- HfAl2Ta6C6 (space group Immm): DFT (r2SCAN) density of states within about 0.4 eV of the Fermi level 0.360 states/eV per atom
- Co6PdPt3Ni4 (space group P1): DFT (r2SCAN) density of states within about 0.4 eV of the Fermi level 0.887 states/eV per atom, spin polarisation near the Fermi level -70.14 %, largest spin moment on one atom 2.082 μB
- Ir3Pb7 (space group Im-3m), on the lattice of Ir3Sn7: MS2 density of states within about 0.4 eV of the Fermi level 0.437 states/eV per atom
- Zr4GaB (space group P4/mcc): optPBE-vdW density of states within about 0.4 eV of the Fermi level 1.110 states/eV per atom
- TaGe2 (space group Pnma), on the lattice of MoGe2: DFT (r2SCAN) density of states within about 0.4 eV of the Fermi level 0.429 states/eV per atom, shear modulus (Hill average) 115.5 GPa, Young's modulus (Hill average) 292.7 GPa, Poisson's ratio (Hill average) 0.267, longitudinal speed of sound in a polycrystal 5.623 km/s, transverse speed of sound in a polycrystal 3.169 km/s
- D024 ZrPd3 (space group P63/mmc): DFT (LDA) density of states within about 0.4 eV of the Fermi level 0.193 states/eV per atom
- RuO3 (space group R-3c): DFT (r2SCAN) density of states within about 0.4 eV of the Fermi level 0.703 states/eV per atom
- Nb3Cr8Zn (space group P3m1): DFT (r2SCAN) density of states within about 0.4 eV of the Fermi level 0.846 states/eV per atom
- TaMoN2 (space group Pmm2), Pmm2 order with 33% unlike pairs: HISS density of states within about 0.4 eV of the Fermi level 0.335 states/eV per atom
- Sr3Cr2O8 (space group R-3m), +1.5% uniaxial strain along [0001]: DFT (r2SCAN) density of states within about 0.4 eV of the Fermi level 0.380 states/eV per atom, spin polarisation near the Fermi level 100 %, largest spin moment on one atom 1.002 μB, energy relative to the unstrained cell 1.447 meV/atom, uniaxial stress, positive in tension 2.320 GPa
- SbI5 (space group P-1), at 6 GPa: r2SCAN+D3(BJ) density of states within about 0.4 eV of the Fermi level 0.600 states/eV per atom
- SrCu2O3 (space group Pmmn): OFR2 density of states within about 0.4 eV of the Fermi level 0.299 states/eV per atom
- MnPtSe3S (space group Pm), spins up-up-down: rev-vdW-DF2 density of states within about 0.4 eV of the Fermi level 0.455 states/eV per atom, spin polarisation near the Fermi level -14.02 %, largest spin moment on one atom 2.743 μB, energy relative to the parallel start -12.12 meV per Mn atom
- LuCu2O4 (space group I41/a), +2% uniaxial strain along [001]: DFT-PBEsol density of states within about 0.4 eV of the Fermi level 0.408 states/eV per atom, spin polarisation near the Fermi level 27.02 %, largest spin moment on one atom 0.219 μB, energy relative to the unstrained cell 3.894 meV/atom, uniaxial stress, positive in tension 6.029 GPa
- Al3In3P2N3Sb (space group Pmm2), +0.5% biaxial strain in the (100) plane: DFT (r2SCAN) density of states within about 0.4 eV of the Fermi level 0.221 states/eV per atom, energy relative to the unstrained cell 0.409 meV/atom, mean in-plane stress, positive in tension 0.719 GPa
- TiSn3S7Te (space group P3m1), +1.2% uniaxial strain along [11-20]: hybrid DFT (HSE06) (remark: doubtful: the average over energy may be far from the value at the Fermi level itself, and can even change the other way) density of states within about 0.4 eV of the Fermi level 0.178 states/eV per atom
- YZn2AlGa (space group P222_1): DFT (r2SCAN) density of states within about 0.4 eV of the Fermi level 0.229 states/eV per atom, energy relative to the Pma2 order -0.682 meV/atom
- Hf5Si3 (space group P6_3/mcm), on the lattice of Ti5Si3: mBEEF density of states within about 0.4 eV of the Fermi level 0.370 states/eV per atom
- Ca4FeNi2C5 (space group C2/m), -1.5% biaxial strain in the (001) plane: DFT-PBEsol (remark: not the ground state) density of states within about 0.4 eV of the Fermi level 0.460 states/eV per atom, spin polarisation near the Fermi level -45.53 %, largest spin moment on one atom 1.358 μB, energy relative to the unstrained cell 2.386 meV/atom, mean in-plane stress, positive in tension -1.695 GPa
- Fe9Al2In (space group P-3m1): HISS density of states within about 0.4 eV of the Fermi level 0.354 states/eV per atom, spin polarisation near the Fermi level -39.37 %, largest spin moment on one atom 3.092 μB
- V5W3Pd4 (space group I4mm), I4mm order with 33% unlike pairs: TASK density of states within about 0.4 eV of the Fermi level 0.719 states/eV per atom
- Cu2Sn3ZnO6 (space group P4mm): rVV10 density of states within about 0.4 eV of the Fermi level 0.306 states/eV per atom
- HfTiPt9In (space group I4/mmm), at 2 GPa: LDA (VWN) density of states within about 0.4 eV of the Fermi level 0.412 states/eV per atom
- WO2 (space group Pbca): TASK density of states within about 0.4 eV of the Fermi level 0.271 states/eV per atom
- Li3MgCr2Pd18 (space group I4mm): DFT (r2SCAN) (remark: not the ground state) density of states within about 0.4 eV of the Fermi level 0.947 states/eV per atom, spin polarisation near the Fermi level 23.38 %, largest spin moment on one atom 3.447 μB
- Cr3Hf2Ta3C8 (space group P2/m): DFT (r2SCAN) density of states within about 0.4 eV of the Fermi level 0.285 states/eV per atom, spin polarisation near the Fermi level 38.59 %, largest spin moment on one atom 2.351 μB
- In2TiN3 (space group Cmmm): AM05 density of states within about 0.4 eV of the Fermi level 0.356 states/eV per atom
- Pt2Ag5Au5 (space group Pmmm): revTPSS density of states within about 0.4 eV of the Fermi level 0.376 states/eV per atom
- Pd8SbP2 (space group C2/m), +1.5% biaxial strain in the (100) plane, other dimensions held: hybrid DFT (HSE06) density of states within about 0.4 eV of the Fermi level 0.309 states/eV per atom
- PbCa2CuSi2O8 (space group P-3m1): DFT (r2SCAN) density of states within about 0.4 eV of the Fermi level 0.182 states/eV per atom, spin polarisation near the Fermi level -100 %, largest spin moment on one atom 0.733 μB
- TaSn2Pt2Se10 (space group P-3m1), +0.8% uniaxial strain along [1-100]: r2SCAN+D3(BJ) density of states within about 0.4 eV of the Fermi level 0.200 states/eV per atom, energy relative to the unstrained cell 0.561 meV/atom, uniaxial stress, positive in tension 0.919 GPa
- HfNb2Pd15Si3 (space group Cmmm): hybrid DFT (HSE06) density of states within about 0.4 eV of the Fermi level 0.448 states/eV per atom